DFT results

formula  symmetry  functional  atomic volume [Å³ per atom]
Al2RuFeO6  R3  MACE-MPA-0 (machine-learned potential)  9.8